Computed values

With r2SCAN, we obtain for the (0 0 1) surface of Ca4YSe5 (I4/mmm) (thickness t = 14.6 Å) a specific surface energy of 0.44 J/m2. With HSE06, we obtain for cesium incorporated on the rubidium sublattice (Cs(Rb)) (6-fold site) in Rb3RhH6 (Fm-3m) (substitution level 1/12) a substitution energy E_sub of 0.22 eV. With PBEsol, we obtain for gallium incorporated on the tin sublattice (Ga(Sn)) (14-fold site) in Nb4Sn3 (I4/mmm) (substitution level 1/15) a N(E) within ~0.4 eV of E_F of 0.567 states/eV per atom. Calculations on NbWMoSe6 (Cm) with r2SCAN+D3(BJ) yield an a-axis length of 12.89 Å, a lattice parameter b of 3.363 Å and a unit-cell parameter c of 10.06 Å.